DFT results

Ta(CH3NCH2)* on Si-terminated TaSi2(10-12); rev-vdW-DF2; shortest bond from adsorbate Ta to surface Si 2.55 Å; shortest bond from adsorbate Ta to surface Ta 2.97 Å; shortest bond from adsorbate C to surface Si 1.94 Å; longest C-H bond length within the adsorbate 1.11 Å; Ta-N bond length within the adsorbate 2.00 Å; longest C-N bond length within the adsorbate 1.47 Å